When the neutral P vacancy (site 1 of 5) in In5GaP5As in Pmm2 (supercell size: 24 atoms) is calculated with rMS-RPBEl (remark: doubtful), the M_tot per cell is 0.482 μ_B and the max. atomic spin moment m_s is 0.063 μ_B.
We ran TM on Rh on the Sn site (site 2 of 2) in tin(IV) sulfide in R-3m (1 of 12 replaced) and found that its M_tot per cell is 1 μ_B and its max. atomic spin moment m_s is 0.160 μ_B.